DFT results

LaN₃O₃SrTa₂ in P1 by DFT-r2SCAN -> density ρ 8.52 g/cm^3, decomposition energy (negative if stable) 44 meV atom⁻¹, E_coh per atom 6.87 eV atom⁻¹
Ag₂Au₂Pd in C2/m by DFT-r2SCAN -> density ρ 14.14 g/cm^3, decomposition energy (negative if stable) 2 meV atom⁻¹, E_coh per atom 3.45 eV atom⁻¹, total density of states (TDOS) at E_F 0.27 per eV per atom
K₃O₄V in I4̄2m by DFT-HSE06 -> magnetic moment per atom 0.00 μB per atom
N₅Sc₄Zr in Immm, (010)-oriented surface by DFT-r2SCAN (remark: on (010), N next to Sc, H to N) -> r2SCAN final-state (FS) energy of NH₃ split into neighbouring adsorbates -0.30 eV
CaRh₂Si in Pnma by DFT-r2SCAN -> incompressibility 130 GPa
Sr3Pt in P6322 by DFT-r2SCAN -> incompressibility 21 GPa
thortveitite-type Ge₂O₇Sc₂, Mgᵢ by DFT-r2SCAN -> single-Mg insertion potential 0.09 V, relaxation volume of one Mg interstitial 8.6 Å3, change in total magnetic moment of the cell on adding one Mg atom 0.00 Bohr magnetons
C₅HfTi₅ in C2/m by DFT-PBEsol -> density ρ 6.38 g/cm^3, decomposition energy (negative if stable) 73 meV atom⁻¹, total density of states (TDOS) at E_F 0.34 per eV per atom
MgTiN2 in R-3m by an optimally tuned hybrid -> calculated energy gap 1.07 eV
Ca₇Ni₁₂O₃₂V in P1 by r2SCAN+U (remark: the magnetic order is undecided) -> magnetic moment per atom 0.06 μB per atom
Al₂BiP in I4̄2d, Naᵢ by the study of a defect (r2SCAN+rVV10, against HSE06's band edges) -> defect formation energy at mid-gap under the most favorable growth conditions 1.27 eV, midgap interstitial formation energy E_form relative to the elemental phase 0.49 eV
GaMo3Te3 in P63/m, (10-10) surface by r2SCAN+rVV10 -> electron work function 4.16 eV